| Compound | Symmetry | System | Theory | Result |
|---|---|---|---|---|
| tetragonal Mn2Au(101) | I4/mmm | Mn termination above Au | r2SCAN | μ_loc (topmost Mn atoms) 4.29 Bohr magnetons |
| orthorhombic EuGe2(110) | Cmmm | Ge termination above Eu | r2SCAN | μ_loc (topmost Eu atoms) 6.78 Bohr magnetons |